Calculated properties

LiVCoAl (space group F-43m), biaxial ε∥ = -1.2%, (001) plane | r²SCAN | calculated smallest direct gap: 0.974 eV
NaN3 (sodium azide) (space group R-3m) | HSE | calculated smallest direct gap: 5.900 eV